DFT results

rev-vdW-DF2 run on cyclo[CH(CH2CH3)CH2CH2CH2CH2]* → cyclo[C(CH2CH3)CH2CH2CH2CH2]* + H* on Al/Ni-terminated NiAl(110) (remark: not checked against measurements) finished: reaction energy (each species adsorbed separately) = 0.88 eV
RPBE//rev-vdW-DF2 run on reaction IrO(Cp)* → Ir(Cp)* + O* on Ir(111) (remark: this method puts whole depositions too far uphill) finished: reaction energy (each species adsorbed separately) = -0.63 eV
rev-vdW-DF2 run on surface reaction RhH(CO)4* + O* ⟶ RhH(CO)3* + CO2* on the Rh(111) slab (remark: this method puts whole depositions too far uphill; a bond is so stretched that an adsorbate may be little more than its pieces) finished: reaction energy (each species adsorbed separately) = -0.17 eV
rev-vdW-DF2//r2SCAN+rVV10 run on a-SiO2 with an OH site density of 4.1 sites/nm², reaction O-[C3H9Si]* + MoCp2H2 → O-MoH(C5H5)2* + [C3H9Si]H (MoCp2H2 = bis(cyclopentadienyl)dihydridomolybdenum) at a full inhibitor layer of (dimethylamino)trimethylsilane (bound by SiMe3(NMe2) + H* → SiC3H9* + C2H7N; 2.8 per nm²), less one molecule per cell,, 1.45 nm² supercell (remark: not checked against measurements; one patch of a glass that a learned potential made; the slab has a lower form) finished: reaction energy (from the separated reactants to the adsorbed products) = 0.86 eV, reaction energy (from the separated reactants to the separated products) = 1.47 eV
rev-vdW-DF2 run on cyclo[C(CHCH2)CH(O)CHCHCHCH]* + * → cyclo[C(CHCH)CH(O)CHCHCHCH]* + H* over Ru(10-15) (remark: not checked against measurements) finished: reaction energy (each species adsorbed separately) = -0.12 eV
RPBE//rev-vdW-DF2 run on scission of surface-bound O2 to 2 surface-bound O atoms on the Ni/Si termination of NiSi(111) (remark: not checked against measurements) finished: reaction energy (each species adsorbed separately) = -4.02 eV
r2SCAN+rVV10 run on bare tungsten(110), reaction [S]* + Mo(NtBu)2(NMe2)2 → NMe2* + [S]Mo(NtBu)2(NMe2)* (Mo(NtBu)2(NMe2)2 = bis(tert-butylimido)bis(dimethylamido)molybdenum) at a full inhibitor layer of butanethiol (bound by BuSH → C4H9* + S* + ½ H2; 2.7 per nm²), 1.48 nm² supercell (remark: not checked against measurements; the separated products may be too high) finished: reaction energy (from the separated reactants to the separated products) = 3.80 eV
RPBE//rev-vdW-DF2 run on MoO(OH)I2* fragmentation step giving MoOI2* + OH* on an Mo(110) slab (remark: this method puts whole depositions too far uphill) finished: reaction energy (each species adsorbed separately) = -0.28 eV
RPBE//rev-vdW-DF2 run on the reaction CH3C(CH2)CH3* → CH3C(CH2)CH2* + H* on Si-terminated tetragonal WSi2(112) (remark: not checked against measurements) finished: reaction energy (each species adsorbed separately) = -0.33 eV
r2SCAN+rVV10//rev-vdW-DF2 run on SiHCH3(a) → SiCH3(a) + H(a) on the Cu(111) facet (remark: not checked against measurements) finished: reaction energy (each species adsorbed separately) = -0.11 eV
rev-vdW-DF2 run on reaction Mo((CH3)3CNH)(NH3)* → Mo((CH3)3CN)(NH3)* + H* on Mo/N-terminated β-Mo2N(001) (remark: this method puts whole depositions too far uphill) finished: reaction energy (each species adsorbed separately) = -0.22 eV
rev-vdW-DF2 run on reaction MoO2Br2* + Si* → MoO2Br* + SiBr* on Si-terminated tetragonal MoSi2(112) precovered with 12.1 O per nm², surface cell area 1.24 nm² (remark: this method puts whole depositions too far uphill; the surface itself rearranges; the layer rearranges into a higher form than its reference, and a lower one may exist; it may split as it lands; the layer has a lower arrangement that the search missed; may include a further rebuilding of the surface) finished: reaction energy (each species adsorbed separately) = -0.04 eV
RPBE//rev-vdW-DF2 run on decomposition of SiClCH3* into CH3* + SiCl* on the Si-terminated (021) facet of TiSi2 in the C49 structure (cell axes a < c < b) (remark: not checked against measurements) finished: reaction energy (each species adsorbed separately) = -0.31 eV
optB88-vdW//r2SCAN+rVV10 run on a-HfO2 with an OH site density of 6.7 sites/nm², reaction O-[C3H9Si]* + Hf(NMe2)4 → O-Hf(NMe2)3* + [C3H9Si]NMe2 (Hf(NMe2)4 = tetrakis(dimethylamido)hafnium) at a full inhibitor layer of (dimethylamino)trimethylsilane (bound by SiMe3(NMe2) + H* → SiC3H9* + C2H7N; 2.5 per nm²), 1.19 nm² supercell (remark: not checked against measurements; one patch of a glass that a learned potential made; other bonds change too) finished: reaction energy (from the separated reactants to the adsorbed products) = -0.44 eV, reaction energy (from the separated reactants to the separated products) = -0.21 eV
RPBE//r2SCAN+rVV10 run on otherwise clean Si(001)-2×1, strained by +1.5% in its plane, reaction SiH3* → SiH2* + H* (decomposition of an adsorbed fragment; the group's H moves to a surface Si atom that is three or more bonds from its site, and its Si atom bonds to a surface Si atom that is two bonds from its site) at the two atoms of one dimer (Si-SiH3 and Si-H), 2.44 nm² cell (remark: not checked against measurements; a bare dimer is flat rather than buckled in some state; on this stretched face a flat dimer may be lower) finished: reaction energy = -0.29 eV, reaction energy (to the product, at the best site found) = -0.65 eV
HSE06-D3(BJ)//r2SCAN+rVV10 run on 4H-SiC(0001), with one H on each top Si atom, etch step (*C)2SiH2 + H(g) → (*C)SiH3 + *C• (H• breaking the Si-C back bond, from the Si side; once the site has reacted with 1 H2), 0.98 nm² cell (remark: not checked against measurements; on the hexagonally stacked one of this polytype's two terraces; other bonds change too) finished: reaction energy (from the separated reactants to the product) = -0.16 eV
RPBE//rev-vdW-DF2 run on reaction CuCl* → Cu* + Cl* on Al-terminated θ-CuAl2(001) precovered with 3.4 CH3CH(CH2)CH3 per nm², surface cell area 1.46 nm² (remark: this method puts whole depositions too far uphill; the surface itself rearranges) finished: reaction energy (each species adsorbed separately) = -0.80 eV
r2SCAN+rVV10//rev-vdW-DF2 run on the reaction AlBr2I* → AlBrI* + Br* on Al-terminated Al3Ta(110) (remark: this method puts whole depositions too far uphill) finished: reaction energy (each species adsorbed separately) = 0.39 eV
r2SCAN+rVV10//rev-vdW-DF2 run on reaction cyclo[CH2CH2CHCHCH]* → CpH* + H* on N-terminated ε-TaN(10-11) (remark: not checked against measurements) finished: reaction energy (each species adsorbed separately) = -0.87 eV
PBE0-D3(BJ) on r2SCAN+rVV10 geometries run on BSG dielectric containing four boron atoms per 15 silicon atoms (represented by Si30B8O72), reaction B-O + H2O → B-OH + H-O of one molecule with one B-O bond, one typical site, d(B–O) = 1.37 Å, ∠B–O–Si = 130°, attacked B coordination 3 O, leaving O coordination 1 B + 1 Si (remark: the same calculation in r2SCAN+rVV10 missed its lab check on reaction energies; the glass is a bond-switching model) finished: reaction energy (from the free gas and the empty glass, negative if favourable) = -0.28 eV
rev-vdW-DF2 run on bond-breaking step that turns adsorbed CH3NCH2CHN(CH2)CH3 into adsorbed CH3N(CH2)CHCHNCH3 plus hydrogen adatom on Co/Si-terminated CoSi(100) (remark: not checked against measurements) finished: reaction energy (each species adsorbed separately) = -0.01 eV
RPBE//rev-vdW-DF2 run on elementary step CHCHC* + * → CCHC* + H* on Al3Ti(110) with Al termination (remark: not checked against measurements) finished: reaction energy (each species adsorbed separately) = 0.38 eV
optB88-vdW//rev-vdW-DF2 run on reaction Ni(CH3NC(CH2)NCH3)(Me-amd)* → Ni(Me-amd)* + CH3NC(CH2)NCH3* on Si-terminated NiSi2(111), Me-amd: N,N'-dimethylacetamidinate (remark: this method puts whole depositions too far uphill) finished: reaction energy (each species adsorbed separately) = -0.92 eV
rev-vdW-DF2//r2SCAN+rVV10 run on bare cobalt(0001), reaction Ru(EtCp)2 → C14H17Ru* + H* (by C-H scission; Ru(EtCp)2 = bis(ethylcyclopentadienyl)ruthenium), 0.84 nm² supercell (remark: not checked against measurements) finished: reaction energy (from the separated reactants to the adsorbed products) = -1.28 eV
r2SCAN+rVV10 run on vitreous La2O3, reaction La-O + HF → La-F + H-O of one molecule with one La-O bond, at one 2.39 Å bond selected for low transition-state and product energies, attacked La coordinated by 6 O, leaving O by 3 La, La–O–La angles of 105° and 106° to the breaking bond (remark: this method missed its lab check on reaction energies; a learned potential made the glass; other bonds change too; the search is unsure in glasses with a metal; the molecule falls apart with no barrier; the attacked bond doesn't fully break) finished: reaction energy (from the free gas and the empty glass, negative if favourable) = -3.21 eV
rev-vdW-DF2 run on reaction Al(CH3CH(CH2)CH3)(EtCp)* → Al(CH3CH(CH2)CH3)* + (EtCp)* on Al-terminated RuAl(100) (remark: this method puts whole depositions too far uphill) finished: reaction energy (each species adsorbed separately) = 0.40 eV
r2SCAN+rVV10 run on clean Si(001)-(2×1), reaction PH3(g) → PH2* + H* (dissociative adsorption; PH2 goes to the Si atom and H to the Ge atom) at neighbouring atoms of two dimers in one row (bare Si and bare Ge), 2.36 nm² surface cell (remark: not checked against measurements; a state with two lone dangling bonds may have a lower, spin-polarized form) finished: reaction energy (from the separated reactants to the product) = -1.81 eV
rev-vdW-DF2 run on Rh(CH2CHCH2)(CO)2 dissociation into Rh(CH2CHCH2)(CO) and CO on the Si-terminated (011) surface of MnP-type RhSi (lattice axes b < a < c) (remark: this method puts whole depositions too far uphill) finished: reaction energy (each species adsorbed separately) = -0.21 eV
optB88-vdW//r2SCAN+rVV10 run on a-Al2O3 with an OH site density of 7.2 sites/nm², reaction O-H* + Ru(EtCp)2 → O-Ru(EtCp)* + EtCpH (Ru(EtCp)2 = bis(ethylcyclopentadienyl)ruthenium) at a full inhibitor layer of acetylacetone (enol) (bound by Hacac + OH* → C5H7O2* + H2O; 3.6 per nm²), less one molecule per cell,, 1.11 nm² supercell (remark: not checked against measurements; one patch of a glass that a learned potential made; the separated products may be too high; the slab has a lower form) finished: reaction energy (from the separated reactants to the separated products) = 2.42 eV
optB88-vdW//r2SCAN+rVV10 run on β-Si3N4(0001) with 6.0 × 10¹⁴ cm⁻² OH and 6.0 × 10¹⁴ cm⁻² NH, reaction O-H* + RuCpEt(CO)2 → O-Ru(C5H5)(CO)2* + C2H6 (RuCpEt(CO)2 = dicarbonyl(cyclopentadienyl)(ethyl)ruthenium), 1.50 nm² supercell (remark: not checked against measurements; the slab has a lower form) finished: reaction energy (from the separated reactants to the adsorbed products) = -1.28 eV, reaction energy (from the separated reactants to the separated products) = -0.92 eV, desorption energy of the gaseous product = 0.36 eV